Ta2Co3Al3 in P4mm, #99 by LDA => density of states within about 0.2 eV of the Fermi level 0.682 states/eV per atom
TiIr in P4/mmm, #123, +3.6% shear deformation between [001] and [100] by HSE12s+SOC => computed band gap 0.00 eV; vs lab value: unstrained TiIr (phase not stated): band gap = 0 eV (a metal, no gap)
Co3Al3Si in R-3m, #166 by HISS => magnetic moment 0.23 μB per atom
Pt6In8Si in R-3, #148 by r2SCAN => density of states within about 0.4 eV of the Fermi level 0.234 states/eV per atom
Rb2MgMnF6 in Fm-3m, #225, ferromagnetic order by r2SCAN-L => largest spin moment on one atom 4.609 μB
Au2Cu2O3 in I4_1/amd, #141 by r2SCAN => spin polarisation near the Fermi level 1.38 %
NbNiAs in P-62m, #189 by r2SCAN => bulk modulus 197 GPa
PdPt2Al in P4/mmm by HSE06 => computed band gap 0.00 eV
Pu3Al in P4mm, +1.2% biaxial strain in the (001) plane by GAM => magnetic moment 0.00 μB per atom
TiNi7 in P-6m2, #187 by SevenNet-l3i5 (machine-learned potential) (remark: without LO-TO splitting) => highest zone-center phonon 295 cm⁻¹
CrCoAl in I4mm, #107 by PBEsol => bulk modulus 206 GPa
W3Se4 in R-3 by MACE-MPA-0 (machine-learned potential) => lowest optical phonon at the zone centre (negative if imaginary) 59.36 cm⁻¹